Task: estimate the PBEsol on HSE06 geometries result for La on Hf's site next to Ta on Hf's site in HfO2 (Pca21) (charge -3, spin 1/2, about C1 symmetry, nucleus: Hf with 7 O at 2.07 to 2.50 Å, 3.05 Å from the atom with the most spin) (remark: the electron may be partly the host's own).
Answer: Voronoi spin population of the atom 0.120 electrons